Calculated properties

Compound & System & Functional & Remark & Classical electron capture barrier at charge +1 from the configuration coordinate diagram [eV] \\
\hline
silicon-I & B$_{Si}$–V$_{Si}$ pair, net spin moment: 0 μB for charge +1, 1 μB for charge 0 & HISS & the carrier changes its orbital on the way; from an extrapolated curve; such barriers missed their lab check, and real ones can be far lower & 1.32 \\